Calculated properties

Calculations on arsenic replacing germanium (As_Ge) (next to 1 Ge and 3 Si) in hexagonal Ge3Si [P63mc] (biaxial ε∥ = -1.6% on (0001), doping level 1/24) with SCAN (remark: doubtful) yield a net magnetic moment of the simulation cell (spin only) of 0.209 Bohr magnetons and a maximum site-projected spin moment of 0.009 Bohr magnetons.
Calculations on a neutral vacancy on the arsenic sublattice (V_As) (next to 1 Al and 3 In) in monoclinic In3GaAlAs5 [Cm] (30 atoms/cell) with DFT (LDA) (remark: doubtful) yield a net magnetic moment of the simulation cell (spin only) of 0.000 Bohr magnetons and a maximum site-projected spin moment of 0.000 Bohr magnetons.
With DFT (PBE), we obtain for hydrogen replacing oxygen (H_O) in hexagonal YAuO2 [P63/mmc] (biaxial ε∥ = -1.5% on (0001), doping level 1/16) (remark: doubtful) a net magnetic moment of the simulation cell (spin only) of 0.337 Bohr magnetons and a maximum site-projected spin moment of 0.031 Bohr magnetons.
With revPBE, we obtain for gallium replacing germanium (Ga_Ge) in monoclinic SrTiGeO5 [P21/c] (1-in-4 replacement) a net magnetic moment of the simulation cell (spin only) of 0.999 Bohr magnetons and a maximum site-projected spin moment of 0.244 Bohr magnetons.